{"formula": "V_O defect in the interface region of a-Y2O3 on a-SiO2", "case": "2.7 Å into the amorphous Y2O3 from interface 1, at a site bonded to 4 Y", "xc": "DFT-r2SCAN", "remark": "one site in one model; a metastable level in HSE06; a nearby site is lower; a lower state of another sort isn't counted; the same calculation in HSE06 missed its lab check", "thermodynamic transition level ε(+1/0) relative to the valence band maximum of amorphous Y2O3 [eV]": 2.91}